Simulation summary

When an extra Cl atom in amorphous Mo2C (mean over cells, most stable site half filled in equilibrium with ideal Cl2 gas) is calculated with PBEsol on rescaled r²SCAN geometries (remark: not checked against measurements; a site's energy may be too low, if the glass itself settled; a most stable site has a host atom moved to another place, and a lower one may have been missed; the glass itself settled at a site, which makes this unsure; a learned potential made the glass), the decadic logarithm of the 25 °C gas pressure in bars is 31.1, the decadic logarithm of the 100 °C gas pressure in bars is 26.8 and the decadic logarithm of the 400 °C gas pressure in bars is 19.1.
We ran r2SCAN meta-GGA on an additional F atom in a-Ru₃₇Ta₃₇N₂₆ (in equilibrium with ideal F₂(g), most favorable site 50% filled, mean across cells) (remark: not checked against measurements; a most stable site has a host atom moved to another place, and a lower one may have been missed; a learned potential made the glass) and found that its decadic logarithm of the 25 °C gas pressure in bars is -107.4, its decadic logarithm of the 100 °C gas pressure in bars is -84.1 and its decadic logarithm of the 400 °C gas pressure in bars is -42.8.
We ran PBEsol on rescaled r²SCAN geometries on an additional He atom in a-Ta₄N₅ (mean over cells, most stable site half filled in equilibrium with ideal He gas) (remark: not checked against measurements; a cell of the glass isn't fully settled; a learned potential made the glass) and found that its decadic logarithm of the 25 °C gas pressure in bars is 18.1, its decadic logarithm of the 100 °C gas pressure in bars is 15.6 and its decadic logarithm of the 400 °C gas pressure in bars is 11.3.
We ran r2SCAN meta-GGA on an additional Cl atom in a-Ru₇₀Ta₃₀ (in equilibrium with ideal Cl₂(g), most favorable site 50% filled, mean across cells) (remark: not checked against measurements; a most stable site has a host atom moved to another place, and a lower one may have been missed; a learned potential made the glass) and found that its decadic logarithm of the 25 °C gas pressure in bars is 41.9, its decadic logarithm of the 100 °C gas pressure in bars is 35.3 and its decadic logarithm of the 400 °C gas pressure in bars is 23.6.
When an extra O atom in amorphous Ru80P20 (mean over cells, most stable site half filled in equilibrium with ideal triplet O2 gas) is calculated with PBEsol on rescaled r²SCAN geometries (remark: not checked against measurements; a most stable site has a host atom moved to another place, and a lower one may have been missed; a learned potential made the glass), the decadic logarithm of the 25 °C gas pressure in bars is -13.8, the decadic logarithm of the 100 °C gas pressure in bars is -9.1 and the decadic logarithm of the 400 °C gas pressure in bars is -0.8.
When an additional H atom in a-Ta₇₅Si₂₅ (in equilibrium with ideal H₂(g), most favorable site 50% filled, mean across cells) is calculated with PBEsol on rescaled r²SCAN geometries (remark: the same calculation in r2SCAN missed its lab check on diffusion barriers; a learned potential made the glass), the decadic logarithm of the 25 °C gas pressure in bars is -12.7, the decadic logarithm of the 100 °C gas pressure in bars is -8.8 and the decadic logarithm of the 400 °C gas pressure in bars is -1.7.
We ran PBEsol on rescaled r²SCAN geometries on an additional S atom in a-Ta₃₆Si₁₄N₅₀ (cell average, θ = 1/2 at the most stable site, in equilibrium with ideal-gas triplet S₂) (remark: not checked against measurements; a most stable site has a host atom moved to another place, and a lower one may have been missed; a cell of the glass isn't fully settled; a learned potential made the glass) and found that its decadic logarithm of the 25 °C gas pressure in bars is -57.1, its decadic logarithm of the 100 °C gas pressure in bars is -43.6 and its decadic logarithm of the 400 °C gas pressure in bars is -19.7.
When an extra O atom in amorphous Ta36Si14N50 (mean over cells, most stable site half filled in equilibrium with ideal triplet O2 gas) is calculated with RPBE on rescaled r²SCAN geometries (remark: not checked against measurements; a most stable site has a host atom moved to another place, and a lower one may have been missed; a cell of the glass isn't fully settled; a learned potential made the glass), the decadic logarithm of the 25 °C gas pressure in bars is -113.4, the decadic logarithm of the 100 °C gas pressure in bars is -88.7 and the decadic logarithm of the 400 °C gas pressure in bars is -45.0.
When an additional N atom in a-Ta₇₅Si₂₅ (in equilibrium with ideal N₂(g), most favorable site 50% filled, mean across cells) is calculated with r2SCAN meta-GGA (remark: not checked against measurements; the glass itself settled at a site, which makes this unsure; a most stable site has a host atom moved to another place, and a lower one may have been missed; a learned potential made the glass), the decadic logarithm of the 25 °C gas pressure in bars is -93.9, the decadic logarithm of the 100 °C gas pressure in bars is -73.2 and the decadic logarithm of the 400 °C gas pressure in bars is -36.5.